{"formula": "Zr3Te(110) surface", "sg": "P4/mmm", "case": "10.5 Å thick film", "xc": "r2SCAN+D3(BJ)-ATM", "surface energy σ [J m-2]": 1.5}
{"formula": "SrAgAl2Si(010) surface", "sg": "Imm2", "case": "10.9 Å thick film", "xc": "r2SCAN", "surface energy σ [J m-2]": 0.9}